DFT results

Q: What does r2SCAN+rVV10 give for fcc Rh(100)/cubic CaS(100)?
A: The shortest distance across is 2.43 Å and the interface dipole is 1.94 eV.

Task: estimate the r2SCAN+rVV10 result for P21/m ZrTe3(001) on P21/c HfO2(111).
Answer: shortest distance across 3.19 Å and interface dipole -0.870 eV